{"formula": "Na2SnS2F2", "sg": "C2/m", "xc": "DFT-r2SCAN", "nearest neighbours (Sn–F) [Å]": 2.11, "nearest neighbours (Na–F) [Å]": 2.27, "nearest neighbours (Sn–S) [Å]": 2.50}
{"formula": "In3GaSn3 intermetallic", "sg": "P-1, No. 2", "xc": "DFT-r2SCAN", "nearest neighbours (Ga–Sn) [Å]": 2.84, "nearest neighbours (In–Ga) [Å]": 2.86, "nearest neighbours (In–Sn) [Å]": 2.99, "nearest neighbours (Sn–Sn) [Å]": 2.99}
{"formula": "PtAg2Zn3", "sg": "Cmmm", "xc": "DFT-r2SCAN", "nearest neighbours (Pt–Zn) [Å]": 2.59, "nearest neighbours (Ag–Zn) [Å]": 2.69}
{"formula": "Er4Si2O7S3", "sg": "I41/amd, No. 141", "xc": "DFT-r2SCAN", "nearest neighbours (Si–O) [Å]": 1.62, "nearest neighbours (Er–O) [Å]": 2.25, "nearest neighbours (Er–S) [Å]": 2.74}